Computed values

non-crystalline InGaZnO4 formed by cooling at 270 kelvin per picosecond, In atom (with a share of the trapped electrons; neighbours O at 2.20, 2.23 and 2.25 Å; nearest metal Zn at 2.69 Å; 4.03 Å from the defect) at interstitial H (charge -1; as a hydroxyl; nearest metals Zn at 2.5 Å, Ga at 2.8 Å, In at 2.9 Å, Zn at 3.0 Å and Ga at 3.1 Å); LAK on r²SCAN geometries (remark: such values missed their lab check, which had only other elements; a learned potential made the glass; metals trap two of the electrons, and in HSE06 such forms are almost never as stable as charge +1; includes a lasting rearrangement of the glass); ¹¹⁵In quadrupole coupling C_Q (eQV_zz/h): -398 MHz; electric field gradient asymmetry parameter: 0.26